DFT results

crystal & space group & system & method & remark & result \\
\hline
(001) beta-YF3-type ytterbium(III) fluoride surface & - & 2 F termination above F & r2SCAN & - & energy of filled surface states above the top of the valence band 0.11 eV; unoccupied surface-state depth (E$_c$ − E$_{ss}$) 0.20 eV; direction-averaged surface stress (tensile positive) 0.8 N/m \\
(101) Tm(SeO$_3$)Cl surface & Pnma & O (out of SeO) termination above Se (out of SeO) and Cl & r2SCAN & 4f levels left out & energy of filled surface states above the top of the valence band 0.76 eV; direction-averaged surface stress (tensile positive) 0.8 N/m \\
Sr2AlMoO6 & I4/mmm & (110) surface, ending in half a plane of Sr2O2 over AlMoO4 and Sr2O2 & r2SCAN+U & - & energy of filled surface states above the top of the valence band 0.52 eV; direction-averaged surface stress (tensile positive) 0.4 N/m \\
(011) alpha-cristobalite gallium(III) phosphate surface & - & 2 O termination above O & r2SCAN & - & energy of filled surface states above the top of the valence band 1.24 eV; unoccupied surface-state depth (E$_c$ − E$_{ss}$) 0.12 eV; direction-averaged surface stress (tensile positive) 0.5 N/m \\